{"formula": "lead niobate", "sg": "C2/m, #12", "xc": "SevenNet-l3i5 (machine-learned potential)", "formation enthalpy [eV per atom]": -2.3}
{"formula": "In₃BAs₃Sb", "sg": "Pmm2, #25", "xc": "PBEsol", "bulk modulus [GPa]": 58}